First-principles data

HfSe2(0001) on PbSe(111) | r2SCAN+rVV10 with HSE06 band edges | valence offset (film less substrate): -1.00 eV
InGaAs2(112) [zincblende (110)] on AlInAs2(112) [zincblende (110)], lattice match 2 | hybrid DFT (HSE06) (remark: not checked against measurements) | valence offset (film less substrate): 0.25 eV | conduction offset (film less substrate): -0.58 eV
InGaSb2(100) [zincblende (110)] on AgInS2(101) | r2SCAN+rVV10 with HSE06 band edges | valence offset (film less substrate): 1.18 eV | conduction offset (film less substrate): -0.16 eV
F-43m AlP(110) on I-42d CuInS2(110), fit 2 | r2SCAN+rVV10 with HSE06 band edges (remark: this method missed its lab check) | valence offset (film less substrate): -0.49 eV | conduction offset (film less substrate): 0.58 eV
AlAs(110) on Lu2O3(110) | r2SCAN+rVV10 with HSE06 band edges | valence offset (film less substrate): 2.29 eV | conduction offset (film less substrate): -1.45 eV
P-4m2 AlInP2(100) [zincblende (110)] on R-3m RbLaS2(10-14) | r2SCAN+rVV10 with HSE06 band edges | valence offset (film less substrate): 0.82 eV | conduction offset (film less substrate): -0.42 eV
CuGaSe2(101) on CuInS2(101), lattice match 2 | hybrid DFT (HSE06) (remark: not checked against measurements) | valence offset (film less substrate): 0.21 eV | conduction offset (film less substrate): 0.40 eV
Immm Na2PtO2(001) on I41/amd HfSiO4(110) | r2SCAN+rVV10 with HSE06 band edges | valence offset (film less substrate): 5.37 eV | conduction offset (film less substrate): 1.26 eV